1. Ca2RhZn3 (R-3m), point defect v(Ca)^{×}, pure-element reservoirs, 24-atom supercell: LDA defect formation energy 1.95 eV
2. perovskite CsCaH3 (Pm-3m), point defect Li(i)^{×}, pure-element reservoirs, 40-atom supercell: PET-OMat-S+D3(BJ) (machine-learned potential) defect formation energy 0.30 eV
3. BaSn2Te3 (Pmc2_1), point defect Sn(Te)^{×} (next to 2 Ba and 4 Sn), pure-element reservoirs, 24-atom supercell: rev-vdW-DF2 (remark: doubtful: it includes the strain energy of another functional's geometry) defect formation energy 2.01 eV
4. Pt2NiZn (P4/mmm), point defect H(i)^{×}, pure-element reservoirs, 32-atom supercell: MS1 (remark: doubtful: it includes the strain energy of another functional's geometry) defect formation energy -0.53 eV
5. MgLa14Bi (P4/mmm), point defect Bi(La)^{×} (site 4 of 5), pure-element reservoirs, 32-atom supercell: r2SCAN+D3(BJ)+SOC (remark: doubtful: it includes the strain energy of another functional's geometry) defect formation energy -1.86 eV
6. TaSn4S7Se3 (P3m1), point defect Sn(Se)^{×} (site 2 of 3), pure-element reservoirs, 45-atom supercell: rVV10 defect formation energy 0.29 eV
7. RuPt4Cu2Al (P4/mmm), point defect Al(Cu)^{×} (next to 4 Al and 8 Pt), pure-element reservoirs, 32-atom supercell: HSE06 (remark: doubtful: it includes the strain energy of another functional's geometry) defect formation energy -1.98 eV
8. Mg2ScGe (P4/mmm), point defect Mg(Ge)^{×}, pure-element reservoirs, 32-atom supercell: r2SCAN+D3(BJ)-ATM defect formation energy 1.77 eV
9. ordered Ge0.5Si4.5C (Pmm2), point defect v(Si)^{×} (site 9 of 9), pure-element reservoirs, 48-atom supercell: r2SCAN defect formation energy 1.36 eV
10. YNiSi (I4_1md), point defect v(Ni)^{×}, pure-element reservoirs, 30-atom supercell: MACE-MPA-0 (machine-learned potential) defect formation energy 1.64 eV
11. Au6Cu (P4/mmm), point defect v(Au)^{×} (12-fold site), Cu-rich limit, 28-atom supercell: r2SCAN+D3(BJ) defect formation energy 0.69 eV
12. NbMoN (P3m1), neutral Nb vacancy, 27-atom cell, from the pure elements: r2SCAN defect formation energy 1.22 eV
13. Ca2Pt4ZnSi3 (P-4m2), point defect Ca(Zn)^{×}, pure-element reservoirs, 40-atom supercell: SOGGA (remark: doubtful: it includes the strain energy of another functional's geometry) defect formation energy 0.50 eV
14. BaAg8Te6 (R-3), neutral Ag vacancy (7-fold site), 30-atom cell, from the pure elements: PET-OMat-S (machine-learned potential) defect formation energy 0.40 eV
15. Zr3WN6 (Cmc2_1), point defect v(N)^{×} (site 3 of 4), pure-element reservoirs, 40-atom supercell: HSE06 (remark: doubtful: it includes the strain energy of another functional's geometry) defect formation energy 2.86 eV
16. Ti2CrIr (P4/mmm), point defect Ti(Ir)^{×}, pure-element reservoirs, 32-atom supercell: r2SCAN+rVV10 (remark: doubtful: it includes the strain energy of another functional's geometry) defect formation energy 2.65 eV